DFT results

| Crystal | Space group | Theory | Mean atomic volume [Å³/atom] |
|---|---|---|---|
| Cl3Li4NbSe2 | P63/mmc, #194 | r²SCAN+rVV10 | 16.9 |
| Nd4Cu3MoO12 (neodymium copper molybdenum oxide) | Pmn21, #31 | r2SCAN meta-GGA | 14.2 |
| CoRuF6 | R-3 | r2SCAN meta-GGA | 12.4 |
| UPdAs (uranium palladium arsenide) | P-3m1, #164 | r2SCAN meta-GGA | 20.9 |